crystal & theory & remark & ε(0) \\
\hline
non-crystalline Ge0.62Ti0.22Hf0.1Te0.06O2 & r2SCAN meta-GGA & a learned potential made the glass & 9.30 \\
non-crystalline Ta0.64Hf0.26La0.1O2.27 & r2SCAN meta-GGA & a learned potential made the glass & 18.8 \\
non-crystalline Ge0.16Si0.45Te0.2Se0.19 & r2SCAN meta-GGA & a learned potential made the glass & 12.9 \\
non-crystalline In0.95Zn0.05O1.48 & r2SCAN meta-GGA & a learned potential made the glass & 15.8 \\